Computed values

IrRhAs₂I₂, atomically thin sheet
functional: DFT-PBE
remark: doubtful: the cell and its end members may not have kept one structure
energy of mixing from RhAsI and IrAsI as such sheets: -8.419 meV/atom